First-principles data

Compound  Symmetry  System  Method  Remark  Result
N2_i molecule in a-In-Ga-Zn-O at an In:Ga:Zn atomic ratio of 5:1:3  -  at a site beside a void where it rests at charge 0 as an N2 molecule, with N bonded to In at 2.63 Å, and N bonded to Zn at 2.14 Å, Fermi level at the conduction band minimum, against N2 gas  DD-PBE0  a learned potential made the glass; not checked against measurements; without dispersion; one site in one model  defect formation energy E^f[X^q] for q = 0 2.14 eV
dissociation of adsorbed Mo(CO)4 into adsorbed Mo(CO)3 and CO on Si-terminated hexagonal MoSi2(10-11)  -  -  optB88-vdW//rev-vdW-DF2  this method puts whole depositions too far uphill  reaction energy for separately adsorbed reactants and products -0.70 eV
oxygen vacancy (V_O) close to the interface between amorphous Al2O3 and amorphous In3GaZn2O8  -  a-Al2O3 side, 3.2 Å from interface 2, site with 3 Al nearest neighbors  HSE06  one site in one model; one charge is only metastable; a nearby site is lower; a lower state of another sort isn't counted; not converged with the cell's size; a lower structure may be missing; this method missed its lab check  trap energy ET − EV for the +2/0 transition, with respect to the a-Al2O3 valence band 3.80 eV; separation between the amorphous Al2O3 conduction-band edge and the +2/0 trap level, EC − Et 1.64 eV
wurtzite BeO  P63mc  F on O's site, charge +1, no free-carrier scattering, 1e20 defects/cm³, averaged over directions  PBEsol (partly with r2SCAN force constants) + T-matrix and Boltzmann transport  the same calculation in r2SCAN missed its lab check on dopants that give free carriers; the defect's scattering is probably a little low  LTC at 300 K with the defect modelled solely by changes in interatomic force constants 258 W/m·K
a-InGaZnO (In:Ga:Zn = 2:2:1)  -  O atom (bonded to 1 In, 1 Ga and 1 Zn; 2.84 Å from the defect) at interstitial H (charge +1; as a hydroxyl; nearest metals Ga at 2.4 Å, In at 2.5 Å, Ga at 2.7 Å, Ga at 2.8 Å and In at 3.2 Å)  r2SCAN  such values missed their lab check; a learned potential made the glass; the sign means little, as η is near 1  ¹⁷O quadrupolar coupling constant C_Q 4.93 MHz; EFG asymmetry parameter η 0.92
F-terminated Si(111) (one F per top-layer Si atom)  -  Cl atom (in Cl3Hf; bonded to Hf; one of 3 alike) of reacted HfCl4 (split into Cl3FHf (with F from the slab, on F) and Cl (on Si)), surface coverage 0.87 nm⁻²  HSE06 ΔSCF on r2SCAN+rVV10 geometries  not checked against measurements; an idealized termination; other products may be lower  EB(Cl 2p3/2) − EB(Cl 2p3/2, Cl bonded to Hf in HfCl4 gas) -0.97 eV
WOI* → WO* + I* on the Si-terminated tetragonal WSi2(112) surface  -  -  harmonic transition-state theory on rev-vdW-DF2  this method missed its lab check on barriers; the surface itself rearranges  log10 of the rate constant of the forward reaction in s⁻¹ at 200 °C 6.3; log10 of the rate constant of the forward reaction in s⁻¹ at 300 °C 7.4; log10 of the rate constant of the forward reaction in s⁻¹ at 400 °C 8.1; log10 of the reverse rate coefficient in s⁻¹ per surface site at 300 °C, for unit coverages of the reacting species 8.2
sapphire (Al2O3)  -  ruthenium atom occupying an aluminum lattice site (RuAl), charge state -1, free-carrier scattering neglected, defect concentration 1 × 10²⁰ cm⁻³, directionally averaged  r2SCAN + T-matrix and Boltzmann transport  this method missed its lab check on dopants that give free carriers; the defect's scattering is probably a little low  lattice thermal conductivity κL at 200 K 48.5 W/m·K; lattice thermal conductivity κL at 400 K 21.9 W/m·K; lattice thermal conductivity κL at 600 K 14.9 W/m·K